{"compound": "a single F adatom on bare TaC(100)", "method": "transition-state theory on RPBE with r2SCAN+rVV10's prefactor", "remark": "the same calculation in r2SCAN+rVV10 missed its lab check on barriers", "rate per path of hopping in the easiest direction (25 °C) [s⁻¹]": 7e-08, "rate per path of hopping in the easiest direction (100 °C) [s⁻¹]": 0.00067, "rate per path of hopping in the easiest direction (250 °C) [s⁻¹]": 24, "rate per path of hopping in the easiest direction (400 °C) [s⁻¹]": 7900}
{"compound": "Ru(0001) + 1/4 ML O (hcp hollows, 2×2)", "system": "band of the antisymmetric C-H stretch of CH3 bonded to C (the higher in wavenumber of 2 such; one mode per cell) at the reacting site after the step ZnEt2 → ZnEt* + Et*, supercell cross-section 1.0 nm²", "method": "rev-vdW-DF2", "remark": "the product may have lower forms", "mean length of the stretching bonds [Å]": 1.099}
{"compound": "a-Ga-Zn-O (cation ratio Ga:Zn = 1:5)", "system": "mean spectrum of 8 random O atoms, defect-free, melt-quenched sample 4, broadened by 1 eV, energy scale aligned to the experimental peak of ZnO", "method": "r2SCAN with half a core hole", "remark": "such values missed their lab check; a learned potential made the glass", "onset of the O K-edge absorption (where the cross-section reaches 0.25 Mb) [eV]": 532.05, "centroid of the O K-edge absorption (over 528 to 548 eV) [eV]": 538.77, "peak energy of the O K-edge absorption (the only peak) [eV]": 537.1}
{"compound": "gas-phase ion-pair formation e⁻ + PH(NEt2)2 → PH(NEt2)⁻ + NEt2⁺ (rearranged) + e⁻", "method": "B2GP-PLYP-D3(BJ)//ωB97X-D3(BJ)", "remark": "not checked against measurements", "thermochemical threshold energy at 0 K [eV]": 7.18}
{"compound": "gaseous SO2Cl", "system": "name: chlorodioxosulfur", "method": "binary-encounter-Bethe (BEB) theory on G0W0 levels//ωB97X-D3(BJ)", "remark": "not checked against measurements", "total electron-impact ionization cross section at 100 eV [Å²]": 8.66, "total electron-impact ionization cross section at 200 eV [Å²]": 7.19, "total electron-impact ionization cross section at 500 eV [Å²]": 4.36, "total electron-impact ionization cross section at 1000 eV [Å²]": 2.67}
{"compound": "isolated Ni adatom on a free-standing β-As monolayer", "method": "HSE06 hybrid DFT", "remark": "such values missed their lab check", "transition level above valence band (0/-1) [eV]": 2.12, "transition level below conduction band (0/-1) [eV]": 0.15, "transition level relative to the vacuum level (0/-1) [eV]": -3.74}
{"compound": "cubic indium sesquioxide", "system": "Zn(In)-N(O), charge +2, spin 1, on the In site with 6 O at a mean 2.19 Å, about C1 symmetry, nucleus: In with 5 O at 2.09 to 2.19 Å, 3.4 Å from the atom with the most spin", "method": "HSE06 hybrid DFT", "quadrupole coupling eQVzz/h of ¹¹⁵In [MHz]": 304, "field-gradient asymmetry η": 0.09, "net spin on the atom (in its Voronoi cell) [electrons]": 0.007, "net p spin on the atom (in its PAW sphere) [electrons]": 0.003, "net d spin on the atom (in its PAW sphere) [electrons]": 0.003}
{"compound": "amorphous indium gallium zinc oxide with an atomic ratio of In:Ga:Zn = 1:1:2", "system": "Zn atom (bonded to 4 O at 1.88 to 2.12 Å), defect-free, melt-quenched sample 7", "method": "LAK on r2SCAN geometries", "remark": "such values missed their lab check; a learned potential made the glass", "quadrupole coupling C_Q of ⁶⁷Zn [MHz]": 25.2}
{"compound": "low quartz (silicon dioxide)", "system": "Mg(Si)-Ga(Si), charge -1, atom: O with 1 O at 1.52 Å, 1 Ga at 1.97 Å and 1 Mg at 1.98 Å, 2.0 Å from the defect", "method": "r2SCAN meta-GGA", "Bader charge of O (ground state) [e]": -0.69, "change in the Bader charge of O (from the perfect crystal) [e]": 0.94}
{"compound": "anatase (titania)", "system": "Co(Ti) center, charge +1, spin 1, about Cs symmetry, nucleus: Ti with 6 O at 1.93 to 1.97 Å, 3.72 Å from the atom with the most spin", "method": "r2SCAN on HSE06 geometries", "remark": "a lower, rearranged state exists", "net spin on the atom (in its Voronoi cell) [electrons]": 0.003}
{"compound": "H at an O vacancy near the interface of SiO₂ with relaxed Si₀.₅Ge₀.₅(001)", "system": "0.0 Å from interface 1 on the amorphous SiO₂ side", "method": "r2SCAN meta-GGA", "remark": "one site in one model; not checked against measurements", "binding energy (positive if bound) relative to a free H atom (charge 0 before and after) [eV]": 1.16, "binding energy (positive if bound) relative to a free H atom (charge -1 before and after) [eV]": 4.32, "binding energy (positive if bound) relative to a free H atom (Fermi level at the VBM of Si0.5Ge0.5) [eV]": 1.52, "binding energy (positive if bound) relative to a free H atom (Fermi level at mid-gap of Si0.5Ge0.5) [eV]": 1.52, "binding energy (positive if bound) relative to a free H atom (Fermi level at the CBM of Si0.5Ge0.5) [eV]": 1.82}
{"compound": "Al3Sc", "space_group": "Pm-3m", "system": "randomly placed Zn atoms on Al sites, 2.9 per 100 lattice sites, or 4% of the Al sites, atoms at rest, averaged over directions", "method": "PBEsol + Kubo-Greenwood", "remark": "the extrapolation to zero broadening is over 20% unsure", "residual resistivity [μΩ cm]": 2.9, "residual resistivity per defect concentration [μΩ cm per % of sites]": 1.0}
{"compound": "diffusion of the interstitial O along the Σ9 (221)[1-10] symmetric tilt grain boundary in CsCl-type RuAl", "method": "DFT (PBEsol)", "remark": "not checked against measurements", "migration barrier (along [1-10]) [eV]": 1.78, "migration barrier (along [11-4]) [eV]": 2.15, "migration barrier in the easiest direction minus the bulk's [eV]": 0.40, "migration barrier in the easiest direction minus the bulk's, plus the segregation energy [eV]": -0.91}
{"compound": "hexagonal germanium oxide", "system": "F(O)-Al(Ge), charge +1, spin 1/2, about C1 symmetry, nucleus: Ge with 4 O at 1.73 to 1.75 Å, 4.03 Å from the atom with the most spin", "method": "r2SCAN on HSE06 geometries", "remark": "HSE06, which gave the structure, may spread the hole too far; the isotropic part lacks core polarization", "isotropic ⁷³Ge hyperfine coupling a [MHz]": 4.63, "axial ⁷³Ge hyperfine coupling b (A∥ = a + 2b) [MHz]": -0.08}
{"compound": "a single In adatom on Zr(0001)", "method": "transition-state theory on PBEsol", "remark": "the same calculation in r2SCAN+rVV10 missed its lab check on barriers", "rate per path of hopping in the easiest direction (25 °C) [s⁻¹]": 7e+10}
{"compound": "SiHCl₃* ⟶ SiCl₃* + H* on a 20.2 nm⁻² Rh-precovered, Si-terminated RhSi(011) surface (MnP type, b < a < c)", "system": "cell cross-section 1.58 nm^2", "method": "harmonic transition-state theory on RPBE//rev-vdW-DF2", "remark": "an adsorbed state may be short-lived; it may split as it lands; the path may rise further; only an estimate, as no saddle converged; may be too fast, as any rise to the separated fragments isn't counted; further bonds break past the saddle; the reactant is unbound in this method, so this means little", "log10 of the forward rate constant in s⁻¹ (200 °C)": 9.8, "log10 of the forward rate constant in s⁻¹ (300 °C)": 10.3, "log10 of the forward rate constant in s⁻¹ (400 °C)": 10.7}
{"compound": "wurtzite AlN", "space_group": "P63mc", "system": "Y on Al's site next to interstitial N, charge +3, C1 symmetry, local vibrational mode: the 2nd highest of 2", "method": "PBEsol at r2SCAN's lattice", "remark": "the structure may be metastable in r2SCAN", "harmonic wavenumber [cm-1]": 973}
{"compound": "one fluorine atom introduced into the amorphous TiN structure", "system": "mean across simulation boxes, uncorrected for zero-point motion", "method": "r2SCAN meta-GGA", "remark": "not checked against measurements; the glass itself settled at a site, which makes this unsure; a most stable site has a host atom moved to another place, and a lower one may have been missed; a cell of the glass isn't fully settled; a learned potential made the glass", "solution energy at the most stable site (per atom, from F2 gas) [eV]": -5.08}
{"compound": "a bilayer of PtSSe (Se-Pt-S from the bottom) on HfS2 in AbC AcB stacking", "system": "sites lettered from the bottom, anions in capitals, strained to a common lattice", "method": "rev-vdW-DF2 with spin-orbit coupling", "remark": "not checked against measurements", "valence band maximum relative to the vacuum above (at 0.41 of the way from Γ to K) [eV]": -6.431, "share of the valence band maximum on layer 1 from the bottom [%]": 0.00, "share of the valence band maximum on layer 2 from the bottom [%]": 100, "conduction band minimum relative to the vacuum above (at M) [eV]": -6.054, "share of the conduction band minimum on layer 1 from the bottom [%]": 99, "share of the conduction band minimum on layer 2 from the bottom [%]": 1}
{"compound": "gas-phase abstraction Ru(cod)(CO)3 + H → Ru(cyclo[CH2CH2CHCHCH2CHCHCH])(CO)3 + H2", "system": "cod: 1,5-cyclooctadiene", "method": "ωB97X-D3(BJ)", "C-H distance (reacting bond in the first reactant) [Å]": 1.10, "C-H Mayer bond order (reacting bond in the first reactant)": 0.94, "Hirshfeld charge on the Ru in the first reactant [e]": 0.27, "Hirshfeld charge on the C at the reaction site in the first reactant [e]": -0.07}
{"compound": "In:MgZnO₂ (Pmc2₁) at [In] = 6.6×10²⁰ cm⁻³, i.e. 3.12% of the Zn sites", "system": "ordered alloy, neutral dopants in a periodic supercell, undoped r2SCAN lattice parameters, without SOC", "method": "LAK on r2SCAN geometries", "remark": "not checked against measurements", "Fermi level above the conduction band edge (undoped host with as many electrons in jellium) [eV]": 0.741}
{"compound": "amorphous In-Ga oxide (In:Ga = 1:5)", "system": "Ga atom (bonded to 4 O at 1.83 to 1.95 Å), defect-free, quenched sample 3", "method": "LAK on r2SCAN geometries", "remark": "such values missed their lab check; a learned potential made the glass; the sign means little, as η is near 1", "quadrupole coupling C_Q of ⁷¹Ga [MHz]": 25.9}
{"compound": "amorphous HfO₂ film on amorphous InGa₃Zn₂O₈", "system": "O vacancy with added N (charge +5; 0.3 Å into the amorphous InGa3Zn2O8 from the interface; nearest its centre are N at 0.0 Å, O at 1.2 Å and O at 1.3 Å) in a stack", "method": "PBEsol on HSE06 geometries", "remark": "atoms' shifts narrowly missed their lab check; one small model of the interface; includes a wider rearrangement of the stack; atoms move off their sites", "initial-state Zn 2p binding-energy shift caused by the defect (one atom 2.9 Å from the defect's centre) [eV]": 1.02, "initial-state O 1s binding-energy shift caused by the defect (one atom 2.9 Å from the defect's centre) [eV]": 1.18, "initial-state O 1s binding-energy shift caused by the defect (one atom 3.0 Å from the defect's centre) [eV]": 0.80, "initial-state O 1s binding-energy shift caused by the defect (one atom 3.2 Å from the defect's centre) [eV]": 0.55, "initial-state Hf 4f binding-energy shift caused by the defect (one atom 3.2 Å from the defect's centre) [eV]": 0.83, "initial-state O 1s binding-energy shift caused by the defect (one atom 3.6 Å from the defect's centre, the lower in value of 2 sorts there) [eV]": 0.45}
{"compound": "SiO₂/Si(110) interface", "system": "Si atom (bonded to 2 O at 1.61 to 1.62 Å and 2 Si at 2.30 to 2.33 Å; bonded to the added O; 1.1 Å into the Si from the interface) at interstitial O (charge 0; 0.7 Å into the Si from the interface) in a stack", "method": "PBEsol ΔSCF on HSE06 geometries", "remark": "atoms' shifts narrowly missed their lab check; one small model of the interface; the frozen core made Si's shifts 12% too large in test molecules", "core-level Si 2p binding-energy shift (relative to the mean line inside the Si without the defect) [eV]": 1.03, "initial-state part of the Si 2p shift (relative to the mean line inside the Si without the defect) [eV]": 0.30, "final-state (screening) part of the Si 2p shift (relative to the mean line inside the Si without the defect) [eV]": 0.73}
{"compound": "ordered ZnSe₀.₂₅S₀.₇₅", "space_group": "P4̄3m, #215", "system": "Siᵢ center, ordered structure, atoms exchanged with the bulk elements", "method": "HSE06 hybrid DFT", "remark": "a lower state may be missing; the guest may have taken a host atom's site; not checked against measurements", "formation energy with Fermi level at valence band top (charge +4) [eV]": -0.74, "formation energy with Fermi level at valence band top (charge -2) [eV]": 10.15}
{"compound": "solution-phase reaction C₆H₆O₃ + [Hf(OH)₆]²⁻ → H₂O + [Hf(C₆H₅O₃)(OH)₅]²⁻ (solvent: water)", "system": "ligand, in any protonation state: maltolate", "method": "ωB97M-V/C-PCM//B3LYP-D4 with no outer waters", "remark": "not checked against measurements, and ωB97M-V/SMD's mean absolute error on binding constants is 9.3 log units", "log10 of the equilibrium constant at 25 °C": 4.5}
{"compound": "a parallel bilayer of WS2 sliding from AbA BcB to AbA CaC stacking", "system": "at +2% biaxial strain, sites lettered from the bottom, anions in capitals", "method": "rev-vdW-DF2", "remark": "not checked against measurements; this method probably binds layers somewhat too strongly", "interlayer binding energy [meV/Å²]": 21.92, "sliding barrier [meV per unit cell]": 16.56, "sliding barrier per area [meV/Å²]": 1.829}
{"compound": "IrAl₃", "space_group": "P6₃/mmc, #194", "system": "Na₃As-type phase, stretched in the [101̄0] direction under uniaxial stress conditions", "method": "RPBE", "remark": "the same calculation in r2SCAN missed its lab check", "ideal tensile strength (first peak of the true stress) [GPa]": 7.88}
{"compound": "α-aluminium oxide", "system": "vanadium substitutional on aluminum, charge -1, spin 3/2, about C3 symmetry, nucleus: Al with 6 O at 1.86 to 1.99 Å, 3.51 Å from the atom with the most spin, mean of 3 alike", "method": "DD-PBE0 on HSE06 geometries", "remark": "the isotropic part lacks core polarization", "isotropic ²⁷Al hyperfine coupling a [MHz]": 3.79, "axial ²⁷Al hyperfine coupling b (A∥ = a + 2b) [MHz]": 0.60}
{"compound": "bare Cu(111) surface", "system": "C atom (bonded to O and Co, and to Cu of the surface; one of 4 alike) of intact adsorbed Co2(CO)8, surface coverage 1.14 nm⁻²", "method": "RPBE ΔSCF on r2SCAN+rVV10 geometries", "remark": "its lab check passed, but had no case like this; at best metastable, as a reacted form is lower", "core-level C 1s binding energy (from the Fermi level, calibrated to one measured line) [eV]": 285.72}
{"compound": "amorphous Hf2Si2O5N2", "system": "one H2O molecule, at one cell's lowest site, centred 2.21 Å from the nearest atom of the undisturbed glass, closest contact H to O 1.48 Å", "method": "PBE0-D3(BJ) on r2SCAN+rVV10 geometries", "remark": "not checked against measurements; a learned potential made the glass; for the intact gas, which may also react with the glass", "solution energy (from the free gas, negative if bound) [eV]": -1.25}
{"compound": "GaSb (gallium(III) antimonide)", "system": "Hᵢ-V(Ga), minimum-energy configuration at every charge state", "method": "r2SCAN meta-GGA", "remark": "not checked against measurements", "transition level above valence band (-1/-2) [eV]": 0.14, "pressure coefficient of the transition level's height above the valence band (-1/-2) [meV/GPa]": 1, "pressure coefficient of the transition level's depth below the conduction band (-1/-2) [meV/GPa]": 140}